DFT results

DFT-HSE06 run on Si2CN4 (Aea2, No. 41), beryllium on the silicon site finished: distance from the Be atom to its nearest neighbour, N (charge +1) = 1.66 Å, displacement of the Be atom from the lattice site (charge +1) = 0.06 Å, distance from the Be atom to its nearest neighbour, N (charge 0) = 1.67 Å, displacement of the Be atom from the lattice site (charge 0) = 0.10 Å, distance from the Be atom to its nearest neighbour, N (charge -1) = 1.69 Å, displacement of the Be atom from the lattice site (charge -1) = 0.13 Å